First-principles data

Hg3S2Se in R3m | Stillinger-Weber (force field) | compression modulus 62 GPa
Al4CuCo3 in P4/mmm, no. 123 | MACE-MPA-0 (machine-learned potential) | compression modulus 172 GPa
IrSb in P63/mmc, no. 194 | DFT (PBEsol) | compression modulus 182 GPa
V2AuScO7 in C2, no. 5 | PET-OMat-S+D3(BJ) (machine-learned potential) | compression modulus 62 GPa
Cu2AuGeTe4 in Aem2, no. 39 | SevenNet-0 (machine-learned potential) | compression modulus 52 GPa
MnLaP2 in R-3m, no. 166 | PET-OMat-S (machine-learned potential) | compression modulus 122 GPa
MgZrCd in P4/nmm | DFT (PBEsol) | compression modulus 67 GPa
Cu3Ti in Pm-3m, no. 221 | EAM (force field) | compression modulus 74 GPa
Au2Ge in Fm-3m, no. 225 | DFT (PBEsol) | compression modulus 114 GPa
Al5Te6 in C2/m, on the lattice of In5Te6 | DFT (PBEsol) | compression modulus 18 GPa
SnZnK2Se4 in I-42m, no. 121, on the lattice of Tl2ZnSnSe4 | DFT (PBEsol) | compression modulus 26 GPa
tetragonal IrV | HSE06 hybrid DFT | compression modulus 314 GPa